native copper oxide, modeled as Cu2O(100) with 5.6 bridging OH groups per nm², versus amorphous SiO2 with 4.1 OH groups per nm², initial uptake of HfCl4 after the inhibitor (dimethylamino)trimethylsilane (100 Pa; a layer with a one-molecule gap in each cell wherever it stays), precursor gas at 10 Pa by transition-state theory on optB88-vdW//r²SCAN+rVV10 (no better than guessing on published processes) (remark: r2SCAN+rVV10 missed its lab check on sticking probabilities; first steps on ideal surfaces, not a film's selectivity; one patch of a glass that a learned potential made; the slab has a lower form; this approach missed its lab check on selectivity; uptake on SiO2 may be too high) → base-10 logarithm of the oxidized-Cu-to-SiO2 uptake rate ratio at 150 °C 0.4, base-10 logarithm of the oxidized-Cu-to-SiO2 uptake rate ratio at 250 °C 0.5